First-principles data

formula, space group, case, method, average outward breathing displacement of the defect's nearest neighbours [angstrom], max. displacement of host atoms [angstrom]
Ti3IrSi4, #6, "neutral Ti vacancy (site 2 of 3), cell size N_atoms = 32", DFT (r2SCAN), -0.110, 0.162
Pt3Al, #140, "neutral Al vacancy, cell size N_atoms = 32", DFT (PBEsol), -0.017, 0.238